{"formula": "WCrAgScO₈", "sg": "I4̄m2", "xc": "MS0", "remark": "doubtful: it includes the strain energy of another functional's geometry", "mixing energy relative to ScAgCr₂O₈ and ScAgW₂O₈ in the I4̄m2 structure [meV atom⁻¹]": 41.08}